Computed values

[r2SCAN molecular dynamics] initially bare Ru(0001), then modified (added Cl: 1.3 per nm²), recoil ejection of RuCl from the surface, kick along the outward normal to the group fragment of 1 Ru and 1 Cl as a whole with ligands that it shared with its neighbours, which has 9 Ru-Ru and 2 Cl-Ru bonds to the surface and whose Ru lies 1.95 Å below the highest atom, 0.76 nm² cell at 0 K, one trajectory after a recoil of 8.844 eV: magnetic moment within the fragment of 1 Ru and 1 Cl's atomic spheres (at 169.09 fs) = 3.20 μB, magnetic moment within the fragment of 1 Ru and 1 Cl's atomic spheres (at 245 fs) = 3.00 μB